Computed values

KMgCl3 (potassium magnesium chloride) [P4/mbm] / DFT (r2SCAN) / wavenumber of the highest-lying longitudinal polar phonon: 349 cm^-1
CaSF [Cmce], at 300 K / DFT (r2SCAN) / κph ∥ a: 2.9 W/mK / b-direction phonon thermal conductivity kph: 4.2 W/mK / lattice part of the thermal conductivity along c: 4.1 W/mK
CuC3N3H4Br [P-1], free carriers (electrons) / r2SCAN + SOC / thermoelectric power (TEP) at 900 K with doping of 1e+18 per cubic centimetre: -797 μV/K / thermoelectric power (TEP) at 900 K with doping of 1e+19 per cubic centimetre: -599 μV/K / thermoelectric power (TEP) at 900 K with doping of 1e+20 per cubic centimetre: -400 μV/K / thermoelectric power (TEP) at 900 K with doping of 1e+21 per cubic centimetre: -200 μV/K
GaGeAsS [P3m1] / r2SCAN+rVV10 and r2SCAN / maximum squared thickness-shear coupling factor: 0.6 % / max. e31,f (clamped film): 0.23 C m⁻² / energy harvesting figure of merit in the optimum orientation: 0.58 GPa
Zn2MgO3 [Cc] / DFT (r2SCAN) / fixed-lattice dE_CBM/dT at 300 K: -0.19 meV/K / fixed-lattice zero-point renormalisation of the conduction band edge: -103 meV / fixed-lattice ΔE_CBM(300 K): -134 meV
γ-silver sulfide iodide / DFT (r2SCAN) (remark: signs depend on the cell's orientation) / second-harmonic generation coefficient d33: 31.6 pm/V / second-harmonic generation coefficient d11: 16.0 pm/V / second-harmonic generation coefficient d31: 3.08 pm/V / second-harmonic generation coefficient d22: 0.90 pm/V
RuAl2 [I4/mmm] / DFT (r2SCAN) / pressure coefficient dω/dp of the highest optical phonon: 3.1 cm-1/GPa / mode Grüneisen parameter γ(ω_max): 1.26 / minimum mode Grüneisen parameter for frequencies at or above 50 cm-1: 1.26 / B: 184 GPa
Fe2KSe3 [Cmcm] / DFT (r2SCAN) / averaged K self-IFC: 11 N/m / averaged Fe self-IFC: 163 N/m / averaged Se self-IFC: 114 N/m